Calculated properties

W₂N (ditungsten nitride) (#141), isolated [100] nanowire with a diameter of 0.8 nm, made, 18-atom W₁₂N₆ repeat unit by RPBE on rescaled r²SCAN geometries (remark: partly reconstructed from the ideal cut) → electronic density of states at the Fermi energy, N(EF) 0.904 states/(eV atom)